Simulation summary

Compound & Symmetry & Case & Functional & Calculated band-gap energy [eV] & experiment \\
\hline
K₂TiCl₄Br₂ & Imm2 & - & PBEsol & 1.5 & - \\
hexagonal WC & P6̄m2 & +3% (0001) biaxial strain & r2SCAN & 0.0 & unstrained WC (P-6m2): band gap = 0 eV (a metal, no gap) \\
HFeSe2 & Pnnm & +3% biaxial strain in the (100) plane & LDA & 0.0 & - \\
InAl₃NAs₃ & Cm & +1% (001) biaxial strain & BLYP+D3 & 0.6 & - \\